Compound, Case, Functional, Remark, Result
fcc Rh Σ9 (114)[1-10] symmetrical tilt grain boundary with Co impurity, one solute atom per 1.23 nm², r2SCAN, not checked against measurements; the host has moments that may be an artifact; the fracture surfaces are metastable, "ΔE_seg,FS from substitutional bulk Rh, minimum-energy site on either fracture surface, negative if bound -0.38 eV"
Ta segregant at the Al-terminated Rh(111)/α-Al2O3(0001) coincidence interface, "one solute atom per 0.75 nm², matched at 3:1 surface cells, rotated by 30°, Al2O3 strained by -2.2% and -2.2%", r2SCAN, "not checked against measurements; an idealized interface, with no sites tried inside the Al2O3; the cell's two interfaces act on each other across the thin layer; the host has moments that may be an artifact", "free-surface segregation energy in rhodium, solute on the Rh fracture surface, referenced to a bulk substitutional site (negative if bound) -0.43 eV"
P at the coincidence interface of Rh(111) with N-terminated WC-type TaN(0001), "one solute atom per 1.00 nm², matched at 16:13 surface cells, rotated by 13.9°, TaN strained by 1.5% and 1.5%", r2SCAN, "not checked against measurements; an idealized interface, with no sites tried inside the TaN; the host has moments that may be an artifact; the fracture surfaces are metastable", "free-surface segregation energy in rhodium, solute on the Rh fracture surface, referenced to a bulk substitutional site (negative if bound) -1.89 eV"
S-segregated Rh(111)/TiN(001) coincidence interface, "one solute atom per 1.00 nm², matched at 16:11 surface cells, rotated by 4.3°, TiN strained by 2.4% and -0.8%", r2SCAN, "not checked against measurements; an idealized interface, with no sites tried inside the TiN; the host has moments that may be an artifact", "free-surface segregation energy in rhodium, solute on the Rh fracture surface, referenced to a bulk substitutional site (negative if bound) -3.52 eV"
Ni at the Rh(111)/β-Si3N4(0001) coincidence interface, "one solute atom per 1.56 nm², matched at 25:3 surface cells, rotated by 30°, Si3N4 strained by 2% and 2%", r2SCAN, "not checked against measurements; an idealized interface, with no sites tried inside the Si3N4; the host has moments that may be an artifact; includes a transfer of charge that parted faces wouldn't have", "solute free-surface segregation energy, Si3N4 fracture surface vs bulk Rh substitutional site (negative if favourable) 0.47 eV"
P at the coincidence interface of Rh(111) with N-terminated wurtzite AlN(000-1), "one solute atom per 0.75 nm², matched at 4:3 surface cells, rotated by 30°, AlN strained by -0.1% and -0.1%", r2SCAN, "not checked against measurements; an idealized interface, with no sites tried inside the AlN", "free-surface segregation energy in rhodium, solute on the Rh fracture surface, referenced to a bulk substitutional site (negative if bound) -1.88 eV"
Mn impurity at a coherent Rh(111)–Ru(0001) interface, "one solute atom per 0.75 nm², matched at 1:1 surface cells, rotated by 0°, Ru strained by -0.6% and -0.6%", r2SCAN, "not checked against measurements; an idealized interface, with no sites tried inside the Ru; the host has moments that may be an artifact; the conductor would break within itself first", "free-surface segregation energy in rhodium, solute on the Rh fracture surface, referenced to a bulk substitutional site (negative if bound) -0.29 eV"
"Si at the Rh/SiO2 coincidence phase boundary, (111) plane of Rh against the O-terminated (0001) plane of α-quartz SiO2", "one solute atom per 0.81 nm², matched at 13:4 surface cells, rotated by 13.9°, SiO2 strained by -1.5% and -1.5%", r2SCAN, "not checked against measurements; an idealized interface, with no sites tried inside the SiO2; a lower, rearranged form isn't counted; the host has moments that may be an artifact; the fracture surfaces are metastable; the bare oxygen-rich face may have a lower form", "free-surface segregation energy in rhodium, solute on the Rh fracture surface, referenced to a bulk substitutional site (negative if bound) -1.13 eV"